Simulation summary

At the HSE06 on r²SCAN geometries level, an O atom (bonded to 1 In and 3 Zn; 2.81 Å from the defect) at an O vacancy holding one H (charge -1; as H on metal; the missing O was bonded to 2 Ga and 1 Zn; nearest metals Ga at 1.4 Å, Ga at 1.4 Å, Zn at 1.9 Å, Ga at 3.8 Å and In at 3.8 Å) in amorphous InGaZnO4 of low density (5.24 g/cm³) (remark: such values missed their lab check; a learned potential made the glass; metals trap two of the electrons, and in HSE06 such forms are almost never as stable as charge +1) shows a C_Q(¹⁷O) of 1.15 MHz.